First-principles data

At the PBEsol on HSE06 geometries level, the Ti–Sc complex (Ti_{Al}–Sc_{Al}) in aluminum nitride (AlN) (charge 0, spin 1/2, about Cs symmetry, nucleus: Sc with 4 N at 2.03 to 2.09 Å, part of the defect, 3.12 Å from the atom with the most spin) (remark: transition-metal guests' couplings missed their lab check) shows an isotropic component of the ⁴⁵Sc hyperfine interaction of -7.61 MHz and a ⁴⁵Sc dipolar hyperfine coupling constant T (A∥ = a_iso + 2T) of 4.30 MHz.